Calculated properties

## gas-phase TS for protolytic formation of Ta(CH$_{3}$O)(NH$_{2}$)$_{4}$ from Ta(CH$_{3}$O)$_{2}$(NH$_{2}$)$_{3}$ and NH$_{3}$ with release of CH$_{3}$OH, singlet path
ωB97X-D3(BJ) results
absolute frequency of the imaginary mode: 876 cm⁻¹
Hirshfeld partial charge summed over the first reactant's atoms: -0.01 e

## gas-phase TS for protolytic formation of SiClI(CH$_{3}$)$_{2}$ from SiCl(CH$_{3}$)$_{3}$ and HI with release of CH$_{4}$, singlet path
ωB97X-D3(BJ) results
absolute frequency of the imaginary mode: 265 cm⁻¹
length of the additional Si-H bond between the two reactants: 1.84 Å
Mayer bond order (MBO) of the additional Si–H bond linking the reactants: 0.18
Hirshfeld partial charge summed over the first reactant's atoms: 0.32 e

## transition state of the gas-phase ligand exchange Hf(N(CH3)2)4 + SiH(CH3)3 → HfH(N(CH3)2)3 + Si(CH3)3(N(CH3)2), singlet path
ωB97X-D3(BJ) results
absolute frequency of the imaginary mode: 56 cm⁻¹
length of the additional Hf-Si bond between the two reactants: 2.98 Å
Mayer bond order (MBO) of the additional Hf–Si bond linking the reactants: 0.21
Hirshfeld partial charge summed over the first reactant's atoms: 0.07 e

## the transition state of the gas-phase protolysis SiH2ClOH + H2O → SiH2(OH)2 + HCl, singlet path
ωB97X-D3(BJ) results
absolute frequency of the imaginary mode: 131 cm⁻¹
Hirshfeld partial charge summed over the first reactant's atoms: -0.28 e

## the transition state of the gas-phase silylation Ti(CH3)Cl3 + Si2Cl6 → Ti(SiCl3)(CH3)Cl2 + SiCl4, singlet path
ωB97X-D3(BJ) results
absolute frequency of the imaginary mode: 150 cm⁻¹
length of the additional Ti-Cl bond between the two reactants: 2.50 Å
Mayer bond order (MBO) of the additional Ti–Cl bond linking the reactants: 0.51
Hirshfeld partial charge summed over the first reactant's atoms: -0.02 e

## proton-transfer transition state of the gas-phase ligand exchange ReF6 + (CH3)2NNH2 → Re(CH3N(CH3)NH)F5 + HF, doublet path
ωB97X-D3(BJ) results
absolute frequency of the imaginary mode: 886 cm⁻¹
Hirshfeld partial charge summed over the first reactant's atoms: -0.55 e
spin density summed over the first reactant's atoms: 1.01

## transition state for the gas-phase addition reaction WOCl$_{4}$ + HF → W(OH)Cl$_{4}$F, singlet path
ωB97X-D3(BJ) results
absolute frequency of the imaginary mode: 1178 cm⁻¹
Hirshfeld partial charge summed over the first reactant's atoms: 0.03 e

## transition state of the gas-phase protolysis Ru(C2H5)Cp(CO)2 + CH3OH → Ru(CH3O)Cp(CO)2 + C2H6, singlet path, step 2 of 2
ωB97X-D3(BJ) results
absolute frequency of the imaginary mode: 66 cm⁻¹
length of the additional C-O bond between the two reactants: 1.41 Å
Mayer bond order (MBO) of the additional C–O bond linking the reactants: 0.76
Hirshfeld partial charge summed over the first reactant's atoms: -0.03 e

## the transition state of the gas-phase protolysis RuCl4 + HCOOH → Ru(HCOO)Cl3 + HCl, singlet path
ωB97X-D3(BJ) results
absolute frequency of the imaginary mode: 105 cm⁻¹
Hirshfeld partial charge summed over the first reactant's atoms: 0.10 e

## the transition state of the gas-phase protolysis ZrCl4 + CH3C(O)OH → Zr(CH3C(O)O)Cl3 + HCl, singlet path
ωB97X-D3(BJ) results
absolute frequency of the imaginary mode: 153 cm⁻¹
Hirshfeld partial charge summed over the first reactant's atoms: 0.02 e

## the transition state of the gas-phase oxidative addition Ru(Me-amd)2(CO) + HI → RuH(Me-amd)2I(CO), singlet path, step 2 of 2; Me-amd: N,N'-dimethylacetamidinate
ωB97X-D3(BJ) results
absolute frequency of the imaginary mode: 311 cm⁻¹
length of the additional C-H bond between the two reactants: 1.73 Å
Mayer bond order (MBO) of the additional C–H bond linking the reactants: 0.17
Hirshfeld partial charge summed over the first reactant's atoms: 0.19 e

## the transition state of the gas-phase protolysis InCp + HBr → InBr + CpH, singlet path
ωB97X-D3(BJ) results
absolute frequency of the imaginary mode: 945 cm⁻¹
Hirshfeld partial charge summed over the first reactant's atoms: 0.13 e

## the transition state of the gas-phase reaction Ru(C2H5)Cp(CO)2 + SiH3NHSiH3 → Ru(N(SiH3)2)Cp(CO)2 + C2H6, singlet path, step 1 of 2; second reactant: a molecular model of an imide bridge; surface modeled: silicon nitride
ωB97X-D3(BJ) results
absolute frequency of the imaginary mode: 786 cm⁻¹
length of the additional Ru-H bond between the two reactants: 1.96 Å
Mayer bond order (MBO) of the additional Ru–H bond linking the reactants: 0.17
Hirshfeld partial charge summed over the first reactant's atoms: 0.60 e

## first transition state in Al$_{2}$O$_{3}$ etching by aqueous HF with H$_{3}$O⁺, modeled as Al-O bond breaking in the AlF$_{2}$(H$_{2}$O)-OAl(OH)$_{2}$(H$_{2}$O) cluster, 3 further explicit waters, etchant at 1 mol/L, its parts already together, a path on which the metal first binds the new group; at this point: Al-F forms
B3LYP-D4/C-PCM results
imaginary-mode frequency ν$_{i}$ (magnitude): 105 cm⁻¹

## saddle point for gas-phase formation of Rh(SiH$_{2}$Cl)(CO)$_{4}$ from RhH(CO)$_{4}$ and SiHCl by insertion, singlet path
ωB97X-D3(BJ) results
absolute frequency of the imaginary mode: 725 cm⁻¹
length of the additional C-Si bond between the two reactants: 2.97 Å
Mayer bond order (MBO) of the additional C–Si bond linking the reactants: 0.18
Hirshfeld partial charge summed over the first reactant's atoms: 0.14 e

## first-order saddle point on the gas-phase ligand-exchange pathway from MoO$_{2}$Br$_{2}$ + GeH$_{4}$ to MoH(O)$_{2}$Br + GeH$_{3}$Br, singlet path
ωB97X-D3(BJ) results
absolute frequency of the imaginary mode: 265 cm⁻¹
length of the additional Mo-Ge bond between the two reactants: 3.25 Å
Mayer bond order (MBO) of the additional Mo–Ge bond linking the reactants: 0.18
Hirshfeld partial charge summed over the first reactant's atoms: -0.15 e